Task: estimate the HSE result for substitutional carbon (C_O) with additional hydrogen near the a-SiO$_{2}$/a-InGaZnO$_{4}$ heterointerface (2.5 angstroms inside the InGaZnO$_{4}$ (amorphous) from interface 2) (remark: one site in one model; includes a wider rearrangement of the stack; an unsure charge correction; not checked against measurements).
Answer: binding energy of H relative to a free H atom (positive if bound), charge state +4 before and after binding 1.53 eV, binding energy of H relative to a free H atom (positive if bound), charge state +2 before and after binding 2.39 eV and energy required to remove the H atom to a free atom, with the Fermi level at the CBM of amorphous InGaZnO$_{4}$ 3.14 eV

Task: estimate the HSE result for P on Si's site with added H near the interface of SiO2 on the polar faces of 4H-SiC (0.8 Å into the 4H-SiC from interface 1, the Si face, (0001), of 4H-SiC against SiO2) (remark: one site in one model; its depth differs with its charge; not checked against measurements).
Answer: binding energy of H relative to a free H atom (positive if bound), charge state 0 before and after binding 2.94 eV and binding energy relative to an isolated H atom with the Fermi level at the conduction band minimum of 4H-SiC (positive = bound) 2.26 eV

Q: What does r²SCAN give for C on O's site with added H near the interface of amorphous Al2O3 on β-Ga2O3(-201) (distance into β-Ga$_{2}$O$_{3}$ from interface 1: 3.4 Å) (remark: one site in one model; includes a wider rearrangement of the stack; an unsure charge correction; its depth differs with its charge; the passivant doesn't stay bonded at the defect; not checked against measurements)?
A: The binding energy of H relative to a free H atom (positive if bound), charge state +4 before and after binding is 1.73 eV and the binding energy (positive if bound) relative to a free H atom (Fermi level at the VBM of β-Ga2O3) is 3.89 eV.

Q: What does HSE give for oxygen-vacancy–hydrogen complex near the interface of an amorphous ZrO$_{2}$ film on amorphous Al$_{2}$O$_{3}$ (5.4 angstroms inside the ZrO$_{2}$ (amorphous) from interface 1) (remark: one site in one model; a lower structure may be missing; the passivant doesn't stay bonded at the defect; not checked against measurements)?
A: The binding energy of H relative to a free H atom (positive if bound), charge state +2 before and after binding is 1.34 eV.